DFT results

## (100) tetragonal PdCs₃Br₅ surface in P4/mbm, tetragonal
r2SCAN+rVV10 results
ionization potential (IP): 5.35 eV

## (10-1) monoclinic In₁₆BeCd₇Br₃₂ surface in C2/m, monoclinic
r2SCAN meta-GGA results
ionization potential (IP): 5.66 eV

## (101) orthorhombic VTiO₄ surface in C222₁, orthorhombic
r2SCAN+U results
ionization potential (IP): 5.12 eV

## (11-20) rhombohedral ZrSr₄O₆ surface in R-3c, rhombohedral
r2SCAN meta-GGA results
ionization potential (IP): 4.10 eV

## (110) orthorhombic InEr₃S₆ surface in Cmc2₁, orthorhombic
r2SCAN meta-GGA results
remark: 4f levels left out
ionization potential (IP): 6.07 eV

## (001) monoclinic ReLi₂Br₆ surface in C2/m, monoclinic
r2SCAN+rVV10 results
ionization potential (IP): 6.75 eV

## YTa3N6 in Pmc21, (130) surface
r2SCAN meta-GGA results
ionization potential (IP): 5.13 eV

## MgTeO4 in P2/c, (010) surface
r2SCAN meta-GGA results
ionization potential (IP): 7.64 eV

## Cu4TiS4 in I-42m, (001) surface
r2SCAN meta-GGA results
ionization potential (IP): 5.80 eV

## (0001) rhombohedral InGeTe₃ surface in R-3, rhombohedral
r2SCAN meta-GGA results
ionization potential (IP): 5.56 eV

## Bi3ScO6 in Ia-3, (111) surface
r2SCAN meta-GGA results
ionization potential (IP): 4.86 eV

## BiMg2O4 in Fd-3m, (311) surface
r2SCAN meta-GGA results
ionization potential (IP): 4.76 eV

## (100) monoclinic Ti₃Pb₂O₈ surface in C2/m, monoclinic
r2SCAN meta-GGA results
ionization potential (IP): 5.12 eV

## (110) tetragonal Mg₃SrSiN₄ surface in I4₁/a, tetragonal
r2SCAN meta-GGA results
ionization potential (IP): 2.63 eV

## (010) monoclinic Ga₂InAs₃ surface in Cc, monoclinic
r2SCAN+rVV10 results
ionization potential (IP): 5.09 eV

## (001) tetragonal CaKAs surface in P4/nmm, tetragonal
r2SCAN+rVV10 results
ionization potential (IP): 2.66 eV

## (102) tetragonal SnAl₄Sb₂Te surface in I-42m, tetragonal
r2SCAN+rVV10 results
ionization potential (IP): 5.02 eV

## (100) monoclinic CuBi₅S₈ surface in C2, monoclinic
r2SCAN+rVV10 results
ionization potential (IP): 5.08 eV

## TiSnO4 in P-421m, (110) surface
r2SCAN+U results
ionization potential (IP): 7.90 eV

## (010) orthorhombic IrY₂O₆ surface in P2₁2₁2₁, orthorhombic
r2SCAN meta-GGA results
ionization potential (IP): 5.08 eV

## (010) orthorhombic CdNa₂S₂ surface in Ibam, orthorhombic
r2SCAN+rVV10 results
ionization potential (IP): 5.09 eV

## (001) orthorhombic CuCsS₄ surface in P2₁2₁2₁, orthorhombic
r2SCAN+rVV10 results
ionization potential (IP): 3.86 eV

## Ba2ThO4 in Pbca, (001) surface
r2SCAN meta-GGA results
ionization potential (IP): 3.56 eV

## (010) monoclinic digallium tritelluride surface in Cc, monoclinic
r2SCAN meta-GGA results
ionization potential (IP): 5.12 eV

## (10-1) monoclinic Ru₂Bi₅O₁₂ surface in C2/m, monoclinic
r2SCAN meta-GGA results
ionization potential (IP): 4.38 eV

## (0001) T2-Al₂MgC₂ surface
r2SCAN meta-GGA results
ionization potential (IP): 4.01 eV

## Ga4Sb2S9 in P21/m, (101) surface
r2SCAN+rVV10 results
ionization potential (IP): 5.22 eV

## (11-20) rhombohedral ordered ZnTe₀.₅Se₀.₅ surface in R3m, rhombohedral
r2SCAN meta-GGA results
ionization potential (IP): 5.53 eV

## (0001) trigonal V₂SmK₂RbO₈ surface in P-3m1, trigonal
r2SCAN meta-GGA results
remark: 4f levels left out
ionization potential (IP): 6.20 eV

## (110) orthorhombic ZnBaGeSe₄ surface in Ama2, orthorhombic
r2SCAN+rVV10 results
ionization potential (IP): 6.01 eV

## (010) orthorhombic Sr₃P₄ surface in Fdd2, orthorhombic
r2SCAN+rVV10 results
ionization potential (IP): 3.39 eV

## (01-12) 1:2 ordered perovskite barium magnesium niobate surface
r2SCAN meta-GGA results
ionization potential (IP): 5.64 eV